{"formula": "ScTaO4", "sg": "I-4m2", "case": "+3% uniaxial strain along [100], other dimensions held", "xc": "r2SCAN", "hole effective mass mh* harmonically averaged over directions [m_e]": 2.311, "applied uniaxial stress (σ > 0 for tension) [GPa]": 10.67}